Calculated properties

With r2SCAN+rVV10 shifted to the HSE06 gap, we obtain for C₁₀H₁₆Cl₂N₄O₃ (space group P1̄) an Abbe number V_d of 11.
With r2SCAN+rVV10 shifted to the HSE06 gap, we obtain for CsCl₃ (space group R3̄m) an Abbe number V_d of 16.